Simulation summary

[PBEsol ΔSCF on r²SCAN geometries] 4H-silicon carbide, O_{C}–As_{Si} pair, 4H polytype, charge +1, on the C site with 4 Si at 1.88 to 1.90 Å and the Si site with 4 C at 1.88 to 1.89 Å, atom: As with 3 C at 1.95 to 1.97 Å, part of the defect (remark: such values missed their lab check): ΔE_B(As 3d) relative to As_Si (q = +1) = -1.49 eV